Simulation summary

compound; case; method; remark; result
bare ruthenium(0001); "reaction Ru(EtCp)2 → C14H17Ru* + H* (by C-H scission; Ru(EtCp)2 = bis(ethylcyclopentadienyl)ruthenium) at a full inhibitor layer of 1,2,4-triazole (bound by triazole → C2H3N3*; 3.8 per nm²), slab cell with a surface area of 1.57 nm²"; r2SCAN+rVV10; "not checked against measurements; the inhibitors move aside, over an unknown barrier"; reaction energy from the separated reactants to the adsorbed products -0.38 eV
reaction BH₃* + I* → BH₂* + HI* on the Mo(111) surface; -; rev-vdW-DF2; not checked against measurements; reaction energy with each species adsorbed separately 2.19 eV
SiOCH, modeled as methylated amorphous SiO₂ with 2.8 Si-CH₃ and 1.4 OH per nm²; "reaction [C2H3O2]* + Ru(PhEt)(Et-chd) → [C2H3O2]Ru(PhEt)* + Et-chd (Ru(PhEt)(Et-chd) = (1-ethyl-1,4-cyclohexadiene)(ethylbenzene)ruthenium) at a full inhibitor layer of acetic acid (bound by AcOH + OH* → C2H3O2* + H2O; 0.7 per nm²), slab cell with a surface area of 1.45 nm²"; HSE06-D3(BJ)//r2SCAN+rVV10; "not checked against measurements; one patch of a glass that a learned potential made; the slab may have a lower form"; reaction energy from the separated reactants to the separated products 2.64 eV
reaction CCHCH(O)CH₂CC* + O* → CCCH₂CH(O)CC* + OH* on the W(110) surface; -; optB88-vdW//rev-vdW-DF2; not checked against measurements; reaction energy with each species adsorbed separately 1.16 eV
otherwise passivated Si(001)-(2×1):H surface; "reaction CH2CH(CH3)2* → H* + CH2C(CH3)2(g) (β-hydride elimination; the group's β H atom goes to the Si atom that bore the alkyl) at the two atoms of one dimer (Si-CH2CH(CH3)2 and Si-H), lateral cell size 2.36 nm²"; r2SCAN+rVV10; not checked against measurements; "reaction energy to the separated products 1.48 eV; reaction energy (to the adsorbed products, before desorption) 1.29 eV; energy cost of releasing the product molecule from the surface into the gas phase 0.19 eV"
bond scission of adsorbed CH₂NCH that gives CH₂NC* and H* on copper (111); -; rev-vdW-DF2; not checked against measurements; reaction energy with each species adsorbed separately 0.06 eV
amorphous HfO₂ with 6.7 OH per 100 Å² of surface; "reaction [C4H9S]* + Ru(tmm)(CO)3 → [C4H9S]Ru(tmm)(CO)2* + CO (Ru(tmm)(CO)3 = tricarbonyl(trimethylenemethane)ruthenium) at a full inhibitor layer of butanethiol (bound by BuSH + OH* → C4H9S* + H2O; 3.3 per nm²), slab cell with a surface area of 1.19 nm²"; rev-vdW-DF2//r2SCAN+rVV10; "not checked against measurements; one patch of a glass that a learned potential made"; "reaction energy from the separated reactants to the adsorbed products 0.48 eV; reaction energy from the separated reactants to the separated products 0.48 eV"
dissociation of adsorbed AlFI₃ into AlI₃* and F* on Al-terminated Al₃Ta(110); -; optB88-vdW//rev-vdW-DF2; "this method puts whole depositions too far uphill; an adsorbate has partly split"; reaction energy with each species adsorbed separately -0.40 eV
elementary step Si₂H₆_ad → 2 SiH₃_ad on Rh(111) with a Cl precoverage of 6.0 × 10¹⁴ atoms/cm²; lateral cell area: 1.01 nm²; r2SCAN+rVV10//rev-vdW-DF2; "not checked against measurements; it may split as it lands; a bond is so stretched that an adsorbate may be little more than its pieces; an adsorbed state may be short-lived; the slab's lower magnetic state isn't used"; reaction energy with each species adsorbed separately -3.88 eV